formula; space group; system; method; remark; result
RuAl; No. 221; C–vacancy defect pair (C_i–V_Ru); r2SCAN + defect scattering theory; not checked against measurements; dilute-limit defect resistivity per at.% 9.58 μΩ cm per at.%
wurtzite AlN; P63mc; Hf on Al's site, charge -1, spin 1, about Cs symmetry, nucleus: Al with 4 N at 1.87 to 1.90 Å, 3.07 Å from the atom with the most spin; DD-PBE0 on HSE06 geometries; "the ground state is unsure; the isotropic part lacks core polarization"; "²⁷Al Fermi contact coupling A_iso 15.4 MHz; ²⁷Al anisotropic hyperfine constant b (A∥ = a + 2b) -0.24 MHz"
Ta2N; No. 162; Cl interstitial defect (Cl_i), another low-energy site, Cl coordinated by 6 Ta and 1 N, host N displaced off its lattice sites, 2.06 Å from the nearest ideal Ta site; r²SCAN; -; "q_Bader(Cl) -1.19 e; Cl Bader volume 13.8 Å^3"
the reaction CoCp(CO)2* → Co(cyclo[CCHCHCHCH])(CO)2* + H* on Si-terminated CoSi2(111) precovered with 6.1 I per nm²; -; 1.49 nm² cell; r2SCAN+rVV10//rev-vdW-DF2; "the same calculation in rev-vdW-DF2 missed its lab check on clean surfaces' barriers; the layer rearranges into a higher form than its reference, and a lower one may exist; the search may have missed a lower arrangement of the layer; it binds differently on the clean surface"; change in transition-state energy from the clean surface, with both energies relative to the gas 2.01 eV